With PBE+D3(BJ), we obtain for an O dopant on a N site (next to 4 Ga) in Ga$_{5}$AlN$_{3}$P$_{3}$ (space group P3m1, #156) (1 of 12 replaced) (remark: doubtful: it includes the strain energy of another functional's geometry) an energy of substitution of -1.7 eV.